1. Pd$_{3}$Au$_{12}$In in P4/mmm, No. 123, substitutional Zn on the Pd site (Zn$_{\mathrm{Pd}}$) (site 1 of 2), site fraction 1/6: r2SCAN+rVV10 density of states within about 0.4 eV of the Fermi energy 0.320 states/eV per atom
2. LaTe$_{2}$S in Cmcm, No. 63, atomically thin sheet, thickness 1 layer: HSE06+D3(BJ) (remark: doubtful: it includes the strain energy of another functional's geometry) E$_{f}$ -1.4 eV atom⁻¹
3. L12 TaCo$_{3}$, substitutional Mn on the Co site (Mn$_{\mathrm{Co}}$), site fraction 1/24: PET-OMat-S (machine-learned potential) substitutional energy 0.4 eV
4. K$_{5}$AuI$_{4}$(001) slab in I4/mmm, No. 139, 17.3 Å slab: DFT (LDA) (remark: doubtful: it includes the strain energy of another functional's geometry) surface formation energy 0.2 J/m2
5. K$_{2}$CdSnS$_{4}$ in I$\bar{4}$2m, No. 121: SevenNet-l3i5 (machine-learned potential) E$_{f}$ -0.9 eV atom⁻¹
6. HgSe(100) slab in Pmn2$_{1}$, No. 31, 15.8 Å slab: PBEsol+D3(BJ) (remark: doubtful: it includes the strain energy of another functional's geometry) surface formation energy 0.3 J/m2
7. MnFeS3 in P21/m: DFT (r2SCAN) (remark: doubtful) mean atomic volume 17 A^3/atom
8. Sr$_{2}$Zn$_{6}$Sn$_{3}$ in P31m, No. 157, neutral vacancy on the Sn sublattice (V$_{\mathrm{Sn}}$), supercell size: 33 atoms: HISS+SOC density of states within about 0.4 eV of the Fermi energy 0.235 states/eV per atom
9. Co23B6 in Fm-3m: PBEsol+DMFT maximum PM-phase persistent d-shell moment 1.117 Bohr magnetons, maximum equal-time d-shell moment 1.733 Bohr magnetons
10. Hf$_{2}$PdCu$_{2}$ in P4/mbm, No. 127: SevenNet-l3i5 (machine-learned potential) (remark: doubtful: it relaxed to a cell whose proportions differ from the given one's by over 8%) lowest ω$_{opt}$(Γ) (< 0 if imaginary) 42.90 cm^-1
11. LaYO$_{3}$ in P$\bar{6}$m2, No. 187, neutral vacancy on the La sublattice (V$_{\mathrm{La}}$), supercell size: 30 atoms: DFT (r2SCAN) average displacement of first-nearest-neighbor atoms away from the defect site 0.154 Å, max. displacement of host atoms 0.499 Å
12. Mg4Pd3In in P4/mmm, Sn substituting for Mg, 1 in 16: hybrid DFT (HSE06) substitutional energy 0.3 eV
13. MnFeSi$_{2}$ in P4/mmm, No. 123, neutral Si antisite on the Fe site (Si$_{\mathrm{Fe}}$), 32-atom simulation cell, with respect to the elemental phases: PET-OMat-S (machine-learned potential) formation energy 2.3 eV
14. Ta2Mo2S5Se3 in P3m1, neutral Se vacancy (site 2 of 3), 48-atom cell, from the pure elements: DFT (LDA) (remark: doubtful: it includes the strain energy of another functional's geometry) formation energy 3.4 eV
15. Y$_{6}$P$_{5}$As in C2/m, No. 12, neutral Ar in an interstitial position (Ar$_{\mathrm{i}}$), 36-atom simulation cell, with respect to the elemental phases: hybrid DFT (HSE06) (remark: doubtful: it includes the strain energy of another functional's geometry) formation energy 6.7 eV
16. Ba$_{6}$Sr$_{2}$Pd(111) slab in Fm$\bar{3}$m, No. 225, 21.6 Å slab: hybrid DFT (HSE06) (remark: doubtful) vacuum work function 2.3 eV
17. In3Ga3As5Sb in Pmm2, Zn substituting for In (next to 4 As), 1 in 6: PET-OMAD-S (machine-learned potential) substitutional energy 0.3 eV
18. Ti$_{9}$Al$_{4}$Ga$_{2}$ in Cm, No. 8: N12 magnetization M 0.0 μB/atom
19. MnRhCoGa in F$\bar{4}$3m, No. 216: DFT (r2SCAN) E$_{f}$ -0.4 eV atom⁻¹
20. Pb$_{2}$CdSnSe$_{4}$(11$\bar{2}$0) slab in R3m, No. 160, 6.3 Å slab: hybrid DFT (HSE06) surface formation energy 0.4 J/m2
21. CaRhSi(100) slab in P4/nmm, No. 129, 10.2 Å slab: HISS calculated band-gap energy 0.0 eV
22. CrB-type YSi in Cmcm, As substituting for Si, 1 in 16: r2SCAN+SOC (remark: doubtful: it includes the strain energy of another functional's geometry) substitutional energy -0.6 eV
23. Fe$_{5}$Al$_{4}$Si(101) slab in P4/mmm, No. 123, 5.5 Å slab: DFT (PBEsol) vacuum work function 4.1 eV
24. Sr$_{2}$Cu$_{3}$InSn$_{4}$ in P$\bar{4}$m2, No. 115: DFT (r2SCAN) a 4.515 Å, lattice parameter c 11.56 Å